Calculated properties

formula, symmetry, system, functional, remark, surface energy [J/m2]
CoNi2Al4, R-3m, "(0001) surface, 12.9 Å film", r²SCAN+rVV10, -, 1.94
Al2Hf3 (100), No. 136, film thickness 3.7 Å, HSE06, doubtful: it includes the strain energy of another functional's geometry, 2.16
Cd2EuSb2 (0001), No. 164, film thickness 22.3 Å, PBEsol, -, 0.43
InMgCa (100), No. 129, film thickness 8.9 Å, HSE06, doubtful: it includes the strain energy of another functional's geometry, 0.76
ilmenite-type zinc tin trioxide (10-11), -, film thickness 4.4 Å, r²SCAN+D3(BJ)-ATM, -, 1.91
AlWO4 (100), No. 65, film thickness 9.5 Å, HSE06, doubtful: it includes the strain energy of another functional's geometry, 2.68
Pb3S2Br2, C2/m, "(001) surface, 7.6 Å film", PBEsol, -, 0.07
Sc2Pd3Al, P-3m1, "(10-10) surface, 11.7 Å film", r²SCAN+D3(BJ), -, 1.91
LaCuAlSi2, I-4m2, "(100) surface, 6.1 Å film", r²SCAN+SOC, -, 1.12
Rb2MgFeH6, P-3m1, "(11-20) surface, 11.9 Å film", LDA, doubtful: it includes the strain energy of another functional's geometry, 0.36
VHfO4 (001), No. 14, film thickness 4.9 Å, PBEsol, -, 1.08
LaIr2B2C, I4/mmm, "(100) surface, 5.8 Å film", MACE-MPA-0 (machine-learned potential), -, 1.90
Fe2NbTi3 (110), No. 123, film thickness 4.1 Å, HSE06, doubtful: it includes the strain energy of another functional's geometry, 2.55
AlAgAu2 (110), No. 123, film thickness 4.4 Å, HISS, doubtful: it includes the strain energy of another functional's geometry, 1.00
ordered In0.5Al0.5S (100), No. 5, film thickness 20.0 Å, WC, doubtful: it includes the strain energy of another functional's geometry, 0.07
Cu2Pt3 (110), No. 83, film thickness 12.9 Å, MEAM (force field), -, 2.02
Cu5Ge (100), No. 12, film thickness 7.6 Å, r²SCAN+SOC, doubtful: it includes the strain energy of another functional's geometry, 1.49
LaPd4Sn6, I-42m, "(001) surface, 15.0 Å film", HSE06, doubtful: it includes the strain energy of another functional's geometry, 0.56
CaZn2Al2, I4/mmm, "(100) surface, 8.2 Å film", HSE06, doubtful: it includes the strain energy of another functional's geometry, 1.09
Zn2HgMg2Se5 (100), No. 119, film thickness 8.3 Å, PBEsol, -, 0.38
InScSr (100), No. 129, film thickness 7.4 Å, PET-OMAD-S (machine-learned potential), -, 0.82
Y5SiSe5 (100), No. 12, film thickness 12.1 Å, PET-MAD-S 1.6 (machine-learned potential), -, 1.21
AgRbC2 (110), No. 123, film thickness 15.8 Å, HSE06, -, 0.13
Mo2Sb3 (100), No. 12, film thickness 5.9 Å, PBEsol, -, 0.68